DFT results

hybrid DFT (HSE06) run on HfZrO4 in P21, Cd on Zr's site, an ordered alloy (remark: this charge state isn't settled) finished: shortest Cd–O bond length, q = -2 = 2.15 Å, magnitude of the Cd displacement from its lattice site for defect charge -2 = 0.08 Å
hybrid DFT (HSE06) run on Aurivillius-phase strontium bismuth tantalate in Cmc21, #36, Cd incorporated on the Ta sublattice (remark: this charge state isn't settled) finished: shortest Cd–O bond length, q = 0 = 2.14 Å, magnitude of the Cd displacement from its lattice site for defect charge 0 = 0.08 Å, shortest Cd–O bond length, q = -3 = 2.14 Å, magnitude of the Cd displacement from its lattice site for defect charge -3 = 0.15 Å
DFT (r2SCAN) run on cubic strontium titanate in Pm-3m, #221, Cd incorporated on the Ti sublattice finished: shortest Cd–O bond length, q = 0 = 2.12 Å, magnitude of the Cd displacement from its lattice site for defect charge 0 = 0.16 Å, shortest Cd–O bond length, q = -2 = 2.14 Å, magnitude of the Cd displacement from its lattice site for defect charge -2 = 0.00 Å